Sc3B2N5 (space group I-4m2, No. 119) was studied in DFT-PBEsol, where its ΔHf equals -1.04 eV/atom.
Within r2SCAN+rVV10, Al4Se3S (space group P3m1, No. 156) (remark: doubtful: it includes the strain energy of another functional's geometry) is found to have a ΔHf of -0.87 eV/atom.
Within r2SCAN-L, RhAgIr6 (space group P4/mmm) is found to have a ΔHf of 0.20 eV/atom.
Zn4SnSiO8 (space group P3m1) was studied in SevenNet-l3i5+D3(BJ) (machine-learned potential), where its ΔHf equals -1.63 eV/atom.
HfZr2PtSe8 (space group P1, No. 1) was studied in mBEEF (remark: doubtful: it includes the strain energy of another functional's geometry), where its ΔHf equals -1.11 eV/atom.
MnCo3 (space group R-3m) was studied in MACE-MPA-0 (machine-learned potential), where its ΔHf equals 0.01 eV/atom.
Within DFT-r2SCAN, HfPt2Se6 (space group C2/m, No. 12) (remark: doubtful: it includes the strain energy of another functional's geometry) is found to have a ΔHf of -0.78 eV/atom.
Within DFT-r2SCAN, Ti3NiTe6 (space group R-3, No. 148) is found to have a ΔHf of -0.70 eV/atom.
YSc2GaN4 (space group Cm, No. 8) was studied in DFT-HSE06 (remark: doubtful: it includes the strain energy of another functional's geometry), where its ΔHf equals -1.48 eV/atom.
Within DFT-PBEsol, Pd7Si (space group Fm-3m, No. 225) is found to have a ΔHf of -0.24 eV/atom.
Within SOGGA, C16H12N8Te2 (space group P-1, No. 2) (remark: doubtful: it includes the strain energy of another functional's geometry) is found to have a ΔHf of 0.13 eV/atom.
CdSbP (space group C2) was studied in DFT-HSE06 (remark: doubtful: it includes the strain energy of another functional's geometry), where its ΔHf equals -0.06 eV/atom.
Sc3Hf2TaIr6 (space group Cmmm, No. 65) was studied in r2SCAN+SOC, where its ΔHf equals -0.96 eV/atom.
Within vdW-DF-cx, Ti3Co5 (space group P4/mmm, No. 123) (remark: doubtful: it includes the strain energy of another functional's geometry) is found to have a ΔHf of -0.24 eV/atom.
Within SevenNet-0 (machine-learned potential), Al5As3Se3 (space group Pmm2, No. 25) is found to have a ΔHf of -0.65 eV/atom.
Within DFT-r2SCAN, VNi (space group I41/amd, No. 141) is found to have a ΔHf of -0.11 eV/atom.
Ti2CoCu (space group P4/mmm, No. 123) was studied in MACE-MPA-0 (machine-learned potential), where its ΔHf equals -0.21 eV/atom.
Within DFT-PBEsol, molybdenum dioxide (space group Fm-3m, No. 225) is found to have a ΔHf of -1.78 eV/atom. As measured, MoO2 (P21/c) has a formation enthalpy of -139.5 kcal/mol, or -2.016 eV/atom (298 K).
Ti4PtSe10 (space group P-3m1, No. 164) was studied in DFT (LDA) (remark: doubtful: it includes the strain energy of another functional's geometry), where its ΔHf equals -1.00 eV/atom.
Within DFT-r2SCAN, AgInTeSe (space group Pc, No. 7) (P1 ordered phase, 50% dissimilar pairs) is found to have a ΔHf of -0.44 eV/atom.
BaOsN3 (space group Pmc21, No. 26) was studied in vdW-DF-C09 (remark: doubtful: it includes the strain energy of another functional's geometry), where its ΔHf equals -0.46 eV/atom.
Within PET-MAD-S 1.6 (machine-learned potential), Ta11Mo (space group Immm, No. 71) is found to have a ΔHf of -0.03 eV/atom.
Within DFT (LDA), Ca2In3MnS8 (space group R-3m, No. 166) (remark: doubtful) is found to have a ΔHf of -1.01 eV/atom.
Within PET-OMAD-S (machine-learned potential), Li2HgSiSe4 (space group Pmn21) is found to have a ΔHf of -0.72 eV/atom.